Calculated properties

When a configurationally random alloy of Zr$_{0.25}$Sc$_{0.75}$B$_{12}$ (space group Fm-3m, cubic) is calculated with r2SCAN, the formation enthalpy is -0.23 eV/atom. When trigonal CsKPb$_2$As$_2$ (cesium potassium lead arsenide) (space group P3m1, trigonal) is calculated with r²SCAN+rVV10, the formation enthalpy is -0.47 eV/atom. We ran r²SCAN+rVV10 on tetragonal intermetallic ZrPtBi (space group I4/mmm, tetragonal) and found that its formation enthalpy is -0.70 eV/atom. We ran r²SCAN+rVV10 on In2UI4Cl2 (space group C2/m) and found that its formation enthalpy is -1.11 eV/atom. We ran r2SCAN on Ba3IrO7 (space group P4/mbm) and found that its formation enthalpy is -1.96 eV/atom. When monoclinic MgGa$_4$O$_7$ (magnesium gallium oxide) (space group C2/c, monoclinic) is calculated with r2SCAN, the formation enthalpy is -2.22 eV/atom. We ran r2SCAN on SrTi(AsO4)2 (space group C2/m) and found that its formation enthalpy is -2.27 eV/atom. When monoclinic SrAl$_2$Cl$_8$ (strontium aluminum chloride) (space group P2/c, monoclinic) is calculated with r²SCAN+rVV10, the formation enthalpy is -2.16 eV/atom. We ran r2SCAN on monoclinic CuCdGaS$_3$ (copper cadmium gallium sulfide) (space group Cm, monoclinic) and found that its formation enthalpy is -0.72 eV/atom. We ran r2SCAN on a configurationally random alloy of Ir$_{0.746}$Au$_{0.254}$ (space group Fm-3m, cubic) and found that its formation enthalpy is 0.27 eV/atom. We ran r²SCAN+rVV10 on hexagonal Ni$_2$AsS$_2$ (space group P6$_3$/mmc, hexagonal) and found that its formation enthalpy is -0.34 eV/atom. When rhombohedral TaSe (tantalum selenide) (space group R-3m, rhombohedral) is calculated with r²SCAN+rVV10, the formation enthalpy is -0.69 eV/atom. We ran r2SCAN on a random alloy of Fe0.75Ti0.25Pt3 (space group Pm-3m) and found that its formation enthalpy is -0.46 eV/atom. We ran r²SCAN+rVV10 on CrSe2 (space group P-3m1) and found that its formation enthalpy is -0.65 eV/atom. When Cu2CdSnSeS3 (space group Cm) is calculated with r2SCAN, the formation enthalpy is -0.51 eV/atom. We ran r2SCAN on monoclinic La$_6$Ir$_2$O (lanthanum iridium oxide) (space group P2$_1$/c, monoclinic) and found that its formation enthalpy is -1.13 eV/atom.